With DFT-r2SCAN, we obtain for cubic TiWCo4 (space group F-43m, #216) (remark: doubtful) an atomic volume of 12.3 Å3/atom.